Relaxed structures from a DFT study of these cases:
- a Zn vacancy with added 2 H near the interface of amorphous Al2O3 on ZnO(11-20)
- a Zn vacancy near the interface of amorphous Al2O3 on ZnO(11-20)

They can include metastable forms and reference structures, such as a clean host or a free molecule. Learned potentials proposed many of the starting structures, and made any amorphous part.

A periodic cell (Al50H2O139Zn63, charge +2, net moment 2 μB), relaxed in r2SCAN:
254
Lattice="11.2082 0 0 0 10.4233 0 0 0 24.4161" pbc="T T T"
Zn 7.525 2.668 0.289
O 3.934 7.168 0.523
O 9.656 1.759 0.591
Zn 3.823 5.166 0.607
O 7.556 10.062 0.602
Zn 9.549 10.215 0.594
O 7.566 4.591 0.721
O 3.783 2.082 0.847
Zn 1.868 2.623 0.793
O 1.863 4.619 0.753
O 9.467 7.286 0.85
Zn 1.977 7.903 0.759
Zn 7.634 7.951 0.814
O 1.999 9.799 0.847
Zn 3.743 0.074 0.929
Zn 9.319 5.27 0.95
O 6.725 2.094 2.191
Zn 6.717 0.135 2.309
Zn 10.341 2.536 2.263
O 4.736 4.662 2.286
Zn 6.635 5.213 2.264
O 6.68 7.2 2.35
Zn 4.816 7.815 2.258
O 1.031 1.974 2.388
Zn 4.875 2.689 2.393
O 10.403 4.533 2.388
O 1.117 7.192 2.437
Zn 10.475 7.833 2.439
O 4.865 9.804 2.354
O 10.368 9.79 2.356
Zn 1.021 10.411 2.368
Zn 1.035 5.238 2.459
O 3.903 1.98 3.946
O 9.465 1.976 3.933
Zn 7.61 2.64 3.862
O 7.574 4.617 3.922
O 3.913 7.225 3.925
O 7.591 9.806 3.915
Zn 9.461 -0.001 3.975
Zn 2.024 2.587 3.975
O 2.026 4.568 4
Zn 3.873 5.247 3.957
Zn 9.455 5.189 4.004
O 9.476 7.171 4.004
Zn 2.043 7.849 4.026
Zn 7.611 7.821 3.97
O 2.022 9.818 3.99
Zn 3.901 10.417 3.984
O 6.705 1.981 5.509
Zn 10.426 2.58 5.544
O 1.089 1.965 5.595
Zn 4.837 2.611 5.558
O 4.809 4.596 5.567
O 10.426 4.559 5.595
Zn 1.081 5.195 5.613
Zn 6.68 5.218 5.556
O 1.093 7.176 5.624
O 6.687 7.194 5.595
Zn 4.823 7.827 5.583
Zn 10.425 7.798 5.609
O 4.817 9.803 5.607
O 10.409 9.779 5.591
Zn 1.072 10.411 5.595
Zn 6.688 10.422 5.564
Zn 7.663 2.572 7.127
O 7.63 4.554 7.149
O 9.524 1.93 7.179
O 3.912 1.969 7.173
Zn 2.048 2.589 7.192
O 2.041 4.563 7.212
Zn 3.894 5.234 7.197
Zn 9.502 5.166 7.229
O 9.485 7.148 7.215
O 3.915 7.206 7.23
Zn 2.036 7.79 7.24
Zn 7.618 7.798 7.224
O 2.029 9.767 7.193
O 7.606 9.774 7.184
Zn 9.474 10.374 7.234
Zn 3.91 10.401 7.27
Zn 4.941 2.642 8.685
Zn 1.047 10.399 8.746
O 1.148 1.935 8.84
O 6.752 1.928 8.76
Zn 10.461 2.527 8.796
O 10.451 4.502 8.83
O 4.833 4.582 8.811
Zn 1.109 5.12 8.849
Zn 6.705 5.209 8.753
Zn 10.445 7.744 8.815
Zn 6.64 10.361 8.821
O 1.109 7.11 8.86
O 6.676 7.177 8.856
Zn 4.819 7.908 8.871
O 10.429 9.725 8.851
O 4.764 9.856 8.925
H 4.184 0.993 10.186
Zn 7.72 2.536 10.342
O 7.652 4.51 10.311
O 9.571 1.827 10.419
O 4.042 1.945 10.37
Zn 2.093 2.536 10.445
O 9.525 7.069 10.411
O 1.93 9.653 10.386
O 7.66 9.675 10.372
H 2.875 9.877 10.359
O 2.071 4.517 10.464
Zn 9.528 5.078 10.484
Zn 3.941 5.176 10.454
O 3.957 7.163 10.498
Zn 2.06 7.629 10.47
Zn 7.655 7.701 10.47
Zn 9.534 10.258 10.542
O 6.809 1.836 12.008
Zn 10.603 2.381 11.987
Zn 6.805 5.085 12.003
Zn 6.812 10.241 12.031
O 1.289 1.793 12.091
O 10.51 4.352 12.07
O 4.908 4.472 12.072
Zn 10.428 7.583 12.073
Zn 4.859 7.807 12.149
Zn 4.923 2.439 12.163
Zn 1.138 5.068 12.19
O 1.177 7.113 12.209
O 6.716 7.069 12.244
O 10.457 9.57 12.21
Zn 1.099 10.256 12.219
O 5.012 9.73 12.458
O 8.013 4.119 13.125
O 2.566 9.371 13.149
O 9.201 6.51 13.212
O 2.468 4.196 13.344
O 7.989 9.305 13.289
O 9.324 1.52 13.408
O 3.679 1.633 13.396
Al 7.777 2.432 13.403
O 3.731 6.761 13.412
Al 2.25 7.706 13.549
Al 4.019 5.011 13.574
Al 7.83 7.563 13.595
Al 2.144 2.46 13.673
Al 9.655 4.82 13.659
Al 9.586 9.933 13.929
Al 3.83 10.375 13.912
O 0.559 2.892 14.327
O 0.198 5.536 14.359
O 11.157 0.258 14.579
O 5.372 9.96 14.665
Al 10.401 1.949 14.841
O 6.78 1.951 14.769
O 4.919 4.192 14.835
O 9.929 8.335 14.862
O 9.512 3.689 15.092
O 1.369 8.085 15.084
Al 11.132 7.058 15.168
Al 1.269 4.337 15.323
O 7.5 7.329 15.342
Al 6.84 0.238 15.371
O 8.603 0.001 15.532
O 2.625 0.248 15.517
O 2.728 5.5 15.718
Al 1.045 9.822 15.666
O 2.5 2.933 15.763
Al 6.177 3.197 15.915
Al 3.781 4.106 16.247
O 6.881 4.837 16.237
O 4.955 7.678 16.315
Al 8.959 7.762 16.303
Al 6.291 6.497 16.426
O 10.2 1.811 16.608
O 10.296 6.628 16.654
Al 3.208 1.472 16.804
Al 9.973 3.559 16.8
O 4.676 2.626 16.872
O 0.366 4.349 16.899
O 6.355 0.039 17.049
Al 3.442 6.704 16.981
Al 9.507 0.187 17.099
O 11.173 9.741 17.188
O 7.295 2.722 17.319
O 4.571 5.338 17.446
Al 5.035 9.082 17.619
O 1.74 6.814 17.732
O 8.761 8.802 17.693
O 3.916 0.014 17.794
Al 7.436 4.551 17.901
Al 0.196 5.904 17.998
O 7.229 6.594 17.976
Al 7.04 1.243 18.211
O 9.198 4.415 18.167
O 2.147 1.572 18.349
O 3.909 7.848 18.426
O 8.697 0.746 18.615
O 2.794 4.13 18.837
Al 7.61 8.092 18.872
Al 11.13 9.027 18.853
Al 4.511 4.497 19.037
Al 1.337 3.027 19.067
O 10.705 7.305 19.129
O 6.158 9.102 19.133
Al 2.841 0.139 19.168
O 6.27 4.159 19.217
Al 2.382 7.649 19.157
O 1.655 9.242 19.308
O 10.874 2.383 19.361
O 0.416 4.747 19.427
Al 9.987 3.947 19.76
O 6.3 1.47 19.897
Al 9.696 1.257 20.089
O 10.406 9.948 20.19
O 8.659 2.776 20.343
Al 5.737 10.255 20.437
Al 6.974 3.128 20.51
O 2.18 6.638 20.494
O 8.162 7.724 20.501
Al 2.296 4.796 20.648
Al 9.811 6.96 20.641
O 3.926 10.313 20.634
O 1.789 3.007 20.842
O 4.178 4.733 20.774
O 9.489 5.23 20.921
O 6.873 4.385 21.796
O 11.029 7.638 21.78
O 6.642 9.651 21.834
O 1.383 0.162 22.041
O 10.136 1.171 21.98
Al 10.884 9.92 21.962
Al 5.273 5.082 22.095
O 5.454 6.842 22.147
Al 1.601 7.08 22.146
Al 7.099 7.783 22.113
Al 1.653 1.969 22.2
Al 3.142 10.111 22.321
O 1.804 5.25 22.352
Al 8.629 4.95 22.499
O 2.925 8.269 22.541
O 3.304 1.576 22.723
O 8.468 6.787 22.802
O 8.74 3.285 23.119
Al 10.116 2.266 23.372
Al 4.573 7.92 23.407
O 0.668 2.784 23.49
O 4.627 4.174 23.504
O 10.169 9.225 23.458
O 6.128 1.573 23.641
O 10.28 5.287 23.61
Al 10.221 7.365 23.557
O 4.51 9.81 23.574
Al 6.357 10.162 23.602
Al 4.556 2.396 23.669
Al 0.83 5.042 23.764
O 6.386 8.252 23.811
O 0.862 6.961 23.921

A periodic cell (Al50H2O139Zn63, charge +2, net moment 2 μB), relaxed in r2SCAN:
254
Lattice="11.2082 0 0 0 10.4233 0 0 0 24.4161" pbc="T T T"
Zn 7.537 2.592 0.328
O 3.93 7.17 0.534
O 9.612 1.768 0.596
Zn 3.817 5.171 0.631
O 7.548 10.069 0.616
Zn 9.539 10.216 0.594
Zn 1.86 2.628 0.802
O 1.862 4.629 0.771
Zn 1.977 7.919 0.77
Zn 7.627 7.95 0.829
O 1.99 9.816 0.838
Zn 3.736 0.083 0.948
O 3.776 2.09 0.868
O 7.607 4.496 0.87
Zn 9.334 5.257 0.943
O 9.454 7.279 0.854
O 6.701 2.067 2.234
Zn 6.705 0.112 2.329
Zn 10.331 2.534 2.267
O 4.727 4.657 2.307
Zn 6.612 5.224 2.314
Zn 4.806 7.811 2.268
O 10.363 9.786 2.345
O 1.015 1.971 2.389
Zn 4.863 2.686 2.42
O 10.406 4.53 2.391
O 1.113 7.195 2.439
O 6.672 7.2 2.365
Zn 10.469 7.828 2.439
O 4.857 9.797 2.362
Zn 1.016 10.408 2.369
Zn 1.036 5.244 2.477
O 9.459 1.967 3.933
Zn 7.598 2.614 3.884
O 7.578 4.597 3.934
O 3.905 7.207 3.925
O 7.599 9.789 3.921
O 3.889 1.968 3.965
Zn 2.015 2.577 3.973
O 2.016 4.556 4.011
Zn 3.863 5.232 3.981
Zn 9.459 5.176 4.011
O 9.476 7.155 4.004
Zn 2.042 7.84 4.031
Zn 7.612 7.809 3.985
O 2.017 9.808 3.984
Zn 3.893 10.406 3.988
Zn 9.465 10.414 3.969
O 6.698 1.952 5.527
Zn 10.422 2.567 5.543
O 1.078 1.946 5.582
Zn 4.829 2.573 5.583
O 10.421 4.546 5.597
O 4.814 4.556 5.572
Zn 1.079 5.18 5.628
Zn 6.675 5.193 5.572
O 1.091 7.158 5.621
O 6.693 7.166 5.605
Zn 4.828 7.8 5.574
Zn 10.429 7.781 5.608
O 4.826 9.773 5.589
O 10.422 9.761 5.571
Zn 1.082 10.395 5.6
Zn 6.692 10.393 5.566
Zn 7.65 2.544 7.144
O 7.633 4.524 7.149
O 3.904 1.914 7.192
O 9.51 1.912 7.164
Zn 2.043 2.558 7.175
O 2.034 4.53 7.216
Zn 9.503 5.149 7.238
Zn 3.897 5.16 7.217
O 3.909 7.133 7.188
O 9.504 7.128 7.219
Zn 2.045 7.762 7.237
Zn 7.638 7.761 7.232
O 2.038 9.742 7.184
O 7.659 9.735 7.151
Zn 9.515 10.36 7.217
Zn 3.92 10.346 7.263
Zn 4.909 2.518 8.748
O 1.118 1.904 8.786
O 6.748 1.882 8.773
Zn 10.448 2.513 8.778
O 4.837 4.481 8.819
O 10.45 4.488 8.831
Zn 1.104 5.135 8.849
Zn 6.699 5.138 8.771
Zn 10.472 7.74 8.82
Zn 4.849 7.773 8.815
O 4.912 9.709 8.781
O 10.455 9.719 8.824
Zn 1.119 10.345 8.808
Zn 6.746 10.316 8.808
O 1.124 7.106 8.855
O 6.72 7.107 8.86
O 7.666 4.47 10.319
O 9.548 1.808 10.386
O 3.97 1.95 10.449
Zn 7.695 2.494 10.37
Zn 2.033 2.559 10.362
O 3.936 7.048 10.399
O 9.559 7.065 10.418
Zn 2.129 7.774 10.428
O 1.888 9.662 10.391
O 7.741 9.665 10.356
H 3.918 0.978 10.473
O 2.036 4.514 10.459
Zn 3.921 5.09 10.46
Zn 9.534 5.076 10.491
Zn 7.683 7.704 10.477
Zn 9.594 10.237 10.548
H 4.901 9.651 10.571
O 5.032 9.608 11.544
Zn 10.538 2.38 11.948
O 1.218 1.8 11.994
Zn 6.805 5.068 12.004
Zn 4.857 7.741 12.047
O 6.798 1.818 12.053
O 10.537 4.35 12.068
O 4.915 4.463 12.098
Zn 10.477 7.622 12.073
Zn 1.224 10.213 12.116
Zn 6.784 10.211 12.073
Zn 4.921 2.432 12.24
Zn 1.143 5.158 12.19
O 6.734 7.048 12.231
O 1.237 7.178 12.229
O 10.516 9.605 12.215
O 8.038 4.124 13.115
O 9.24 6.519 13.197
O 8.046 9.28 13.213
O 2.701 9.433 13.218
O 2.479 4.216 13.292
O 9.342 1.53 13.414
O 3.599 1.665 13.436
Al 7.791 2.443 13.43
Al 2.063 2.505 13.426
O 3.785 6.787 13.393
Al 9.685 4.834 13.647
Al 4.016 5.028 13.604
Al 7.858 7.559 13.563
Al 2.323 7.766 13.565
Al 9.609 9.953 13.906
Al 3.746 0.07 14.184
O 0.644 2.871 14.372
O 0.229 5.53 14.36
O 5.419 10.09 14.394
O 11.162 0.281 14.608
O 6.81 1.996 14.808
Al 10.437 1.966 14.843
O 9.986 8.359 14.821
O 4.901 4.172 14.854
O 9.544 3.693 15.064
O 1.407 8.12 15.096
Al 11.174 7.067 15.151
Al 6.77 0.247 15.336
O 7.538 7.364 15.323
Al 1.287 4.322 15.383
O 8.558 10.381 15.511
O 2.619 0.281 15.656
O 2.761 5.539 15.667
Al 1.026 9.843 15.704
Al 6.178 3.224 15.937
O 2.447 3.022 16.056
O 6.856 4.881 16.245
Al 3.791 4.138 16.29
O 4.973 7.72 16.32
Al 9.001 7.847 16.258
Al 6.332 6.566 16.412
O 10.15 1.826 16.601
O 10.309 6.688 16.637
Al 9.926 3.578 16.796
Al 3.185 1.557 16.938
O 4.704 2.65 16.918
O 0.302 4.394 16.896
O 6.326 0.063 17.033
Al 3.442 6.736 16.97
Al 9.459 0.206 17.087
O 11.143 9.767 17.202
O 7.301 2.769 17.342
O 4.522 5.36 17.489
Al 5.028 9.127 17.641
O 1.735 6.803 17.726
O 8.747 8.818 17.692
O 3.934 0.074 17.882
Al 7.405 4.608 17.918
Al 0.17 5.921 17.989
O 7.198 6.612 18
Al 7.006 1.27 18.198
O 9.17 4.455 18.165
O 3.877 7.895 18.409
O 2.13 1.578 18.472
O 8.663 0.761 18.615
O 2.772 4.146 18.921
Al 7.606 8.11 18.877
Al 11.11 9.055 18.861
Al 1.311 3.052 19.123
Al 4.489 4.518 19.071
O 10.697 7.33 19.125
O 6.154 9.121 19.145
Al 2.831 0.132 19.234
O 6.249 4.189 19.236
Al 2.358 7.646 19.151
O 1.634 9.239 19.326
O 10.845 2.4 19.363
O 0.382 4.767 19.422
Al 9.963 3.967 19.746
O 6.279 1.488 19.903
Al 9.667 1.276 20.086
O 10.384 9.969 20.201
O 8.639 2.798 20.349
Al 6.953 3.141 20.508
O 2.178 6.649 20.506
O 8.16 7.742 20.511
Al 5.729 10.27 20.451
Al 9.812 6.977 20.63
Al 2.306 4.809 20.69
O 3.923 10.308 20.685
O 4.18 4.739 20.818
O 1.731 3.047 20.904
O 9.473 5.253 20.908
O 6.87 4.393 21.807
O 11.018 7.633 21.788
O 6.636 9.66 21.849
O 10.114 1.192 21.992
Al 10.864 9.947 21.969
O 1.37 0.172 22.057
Al 5.276 5.093 22.125
Al 7.094 7.794 22.121
Al 1.637 1.976 22.233
O 5.449 6.854 22.163
Al 1.596 7.1 22.156
O 1.824 5.28 22.389
Al 3.131 10.12 22.356
Al 8.621 4.959 22.466
O 2.917 8.28 22.565
O 3.293 1.589 22.75
O 8.443 6.777 22.821
O 8.744 3.331 23.142
Al 10.102 2.289 23.38
Al 4.565 7.928 23.422
O 0.654 2.773 23.53
O 4.646 4.182 23.539
O 10.146 9.23 23.454
O 10.288 5.304 23.615
Al 10.21 7.369 23.559
O 4.505 9.817 23.597
Al 6.348 10.163 23.616
O 6.123 1.573 23.661
Al 4.554 2.404 23.693
Al 0.837 5.082 23.79
O 6.383 8.258 23.827
O 0.851 6.987 23.937

A periodic cell (Al50H2O139Zn63, charge +2, net moment 2 μB), relaxed in r2SCAN:
254
Lattice="11.2082 0 0 0 10.4233 0 0 0 24.4161" pbc="T T T"
Zn 7.534 2.628 0.312
O 3.934 7.173 0.535
O 9.629 1.761 0.604
Zn 3.819 5.175 0.629
O 7.554 10.067 0.62
Zn 9.541 10.218 0.599
Zn 1.868 2.633 0.808
O 7.587 4.53 0.84
O 1.868 4.63 0.774
Zn 1.984 7.921 0.768
Zn 7.632 7.949 0.835
O 1.995 9.819 0.825
Zn 3.74 0.088 0.947
O 3.781 2.092 0.87
Zn 9.324 5.255 0.941
O 9.458 7.279 0.857
O 6.706 2.076 2.226
Zn 6.71 0.122 2.326
Zn 10.333 2.536 2.268
O 4.728 4.662 2.302
Zn 6.614 5.229 2.306
Zn 4.811 7.816 2.266
O 1.017 1.971 2.388
Zn 4.87 2.694 2.418
O 10.405 4.532 2.385
O 1.115 7.198 2.434
O 6.672 7.208 2.37
Zn 10.47 7.827 2.44
O 4.861 9.802 2.358
O 10.367 9.784 2.35
Zn 1.016 10.411 2.352
Zn 1.031 5.248 2.471
O 9.457 1.969 3.931
Zn 7.599 2.622 3.876
O 7.578 4.601 3.932
O 3.903 7.213 3.921
O 7.6 9.792 3.921
O 3.889 1.972 3.958
Zn 2.017 2.58 3.968
O 2.016 4.558 3.999
Zn 3.859 5.239 3.966
Zn 9.455 5.177 4.003
O 9.474 7.156 4.002
Zn 2.041 7.844 4.024
Zn 7.612 7.81 3.985
O 2.018 9.81 3.966
Zn 3.89 10.413 3.974
Zn 9.463 10.417 3.965
O 6.697 1.953 5.516
Zn 10.417 2.568 5.54
O 4.814 4.56 5.547
O 1.072 1.945 5.57
Zn 4.83 2.579 5.578
O 10.421 4.546 5.587
Zn 1.076 5.176 5.612
Zn 6.674 5.195 5.565
O 1.085 7.152 5.603
O 6.69 7.169 5.604
Zn 4.827 7.801 5.569
Zn 10.425 7.778 5.606
O 4.83 9.774 5.568
O 10.411 9.759 5.571
Zn 1.067 10.398 5.57
Zn 6.695 10.396 5.561
Zn 7.642 2.543 7.138
O 7.64 4.522 7.135
O 2.042 9.727 7.131
O 3.904 1.908 7.173
O 9.504 1.911 7.158
Zn 2.045 2.544 7.166
O 2.033 4.517 7.192
Zn 9.502 5.147 7.226
Zn 3.894 5.159 7.189
O 3.905 7.13 7.175
O 9.497 7.126 7.215
Zn 2.041 7.754 7.216
Zn 7.633 7.762 7.23
O 7.643 9.736 7.158
Zn 3.909 10.352 7.226
Zn 9.504 10.361 7.216
O 4.913 9.65 8.691
O 1.109 1.885 8.773
O 6.744 1.869 8.756
Zn 4.879 2.496 8.783
Zn 10.449 2.497 8.773
O 4.862 4.5 8.75
O 10.441 4.473 8.817
Zn 1.097 5.112 8.82
Zn 6.707 5.132 8.756
O 1.111 7.081 8.819
Zn 4.833 7.739 8.827
Zn 10.471 7.742 8.811
O 10.438 9.717 8.825
Zn 1.131 10.324 8.751
Zn 6.701 10.316 8.804
O 6.72 7.103 8.855
Zn 2.147 2.521 10.294
O 7.671 4.462 10.312
O 1.975 9.591 10.3
O 9.527 1.803 10.383
O 4.003 2.18 10.435
Zn 7.663 2.486 10.36
O 2.01 4.522 10.434
Zn 3.94 4.963 10.432
O 3.949 6.969 10.388
O 9.56 7.059 10.417
Zn 2.136 7.698 10.393
O 7.662 9.649 10.371
Zn 9.536 5.069 10.47
Zn 7.681 7.686 10.466
Zn 9.502 10.236 10.501
H 4.501 9.854 10.959
Zn 0.998 10.321 11.683
O 4.925 9.571 11.786
O 1.193 1.821 11.94
Zn 10.507 2.415 11.928
Zn 6.83 5.048 12.009
Zn 4.888 7.637 11.988
O 6.805 1.795 12.057
Zn 4.89 2.4 12.111
O 10.539 4.368 12.068
O 4.95 4.501 12.115
Zn 1.157 5.139 12.14
Zn 10.47 7.604 12.067
Zn 6.737 10.196 12.078
O 6.76 7.039 12.234
O 1.236 7.175 12.234
O 10.472 9.598 12.191
O 8.064 4.101 13.118
O 9.249 6.52 13.225
O 8.03 9.29 13.233
O 2.494 4.224 13.271
O 2.593 9.477 13.295
O 9.364 1.514 13.428
O 3.595 1.665 13.434
Al 7.795 2.42 13.427
Al 2.067 2.514 13.359
O 3.792 6.797 13.41
Al 4.041 5.018 13.598
Al 7.862 7.564 13.577
Al 2.296 7.672 13.594
Al 9.696 4.829 13.654
H 1.768 9.85 13.668
Al 9.606 9.955 13.912
Al 3.807 0.133 14.243
O 0.681 2.857 14.362
O 0.249 5.534 14.368
O 5.425 10.079 14.491
O 0.006 0.246 14.608
O 6.827 1.99 14.82
Al 10.472 1.958 14.843
O 9.978 8.365 14.838
O 4.908 4.177 14.87
O 9.58 3.682 15.068
O 1.395 8.127 15.104
Al 11.154 7.061 15.159
O 7.534 7.364 15.334
Al 6.799 0.256 15.377
Al 1.3 4.315 15.39
O 8.581 10.389 15.53
O 2.619 0.269 15.674
O 2.767 5.545 15.675
Al 1.01 9.841 15.804
Al 6.19 3.224 15.941
O 2.452 3.027 16.094
Al 3.8 4.14 16.301
O 6.869 4.879 16.252
O 4.976 7.718 16.334
Al 8.991 7.843 16.276
Al 6.331 6.559 16.424
O 10.184 1.811 16.602
O 10.304 6.688 16.649
Al 9.943 3.566 16.804
O 4.718 2.646 16.924
O 0.31 4.396 16.899
Al 3.194 1.569 16.967
Al 3.45 6.735 16.987
O 6.348 0.069 17.069
Al 9.457 0.206 17.115
O 7.318 2.768 17.346
O 11.138 9.765 17.251
O 4.533 5.361 17.499
O 1.736 6.809 17.733
O 8.743 8.823 17.703
Al 5.037 9.127 17.657
O 3.938 0.073 17.89
Al 7.42 4.603 17.925
Al 0.172 5.918 17.999
O 7.209 6.611 18.006
Al 7.02 1.283 18.225
O 9.184 4.45 18.168
O 3.881 7.895 18.421
O 2.136 1.574 18.491
O 8.675 0.766 18.635
O 2.785 4.144 18.93
Al 7.607 8.108 18.89
Al 11.112 9.045 18.905
Al 1.319 3.055 19.136
Al 4.503 4.517 19.082
O 10.695 7.322 19.14
O 6.262 4.185 19.242
Al 2.364 7.643 19.164
O 6.154 9.114 19.163
Al 2.84 0.129 19.252
O 1.641 9.237 19.342
O 10.855 2.397 19.373
O 0.389 4.763 19.426
Al 9.97 3.965 19.756
O 6.285 1.491 19.92
Al 9.677 1.28 20.109
O 10.383 9.967 20.224
O 8.645 2.798 20.351
Al 6.964 3.146 20.527
O 2.184 6.643 20.514
O 8.164 7.741 20.519
Al 5.738 10.271 20.465
Al 2.324 4.806 20.705
Al 9.81 6.971 20.652
O 3.932 10.308 20.695
O 4.194 4.739 20.826
O 1.742 3.048 20.913
O 9.477 5.247 20.917
O 6.878 4.398 21.818
O 11.028 7.632 21.794
O 6.65 9.663 21.858
O 10.129 1.196 22.004
Al 10.872 9.948 21.989
O 1.377 0.173 22.063
Al 5.287 5.096 22.136
Al 7.101 7.795 22.13
Al 1.64 1.978 22.243
O 5.455 6.856 22.165
Al 1.603 7.097 22.166
O 1.839 5.279 22.399
Al 3.136 10.121 22.368
Al 8.634 4.955 22.485
O 2.923 8.281 22.568
O 3.296 1.589 22.755
O 8.457 6.781 22.819
O 8.754 3.327 23.148
Al 10.107 2.293 23.392
Al 4.573 7.93 23.425
O 0.661 2.787 23.534
O 4.648 4.183 23.542
O 10.155 9.228 23.465
O 10.294 5.311 23.615
Al 10.219 7.365 23.567
O 4.514 9.818 23.6
Al 6.357 10.165 23.623
O 6.128 1.576 23.66
Al 4.559 2.406 23.696
Al 0.84 5.072 23.792
O 6.388 8.257 23.831
O 0.86 6.984 23.941
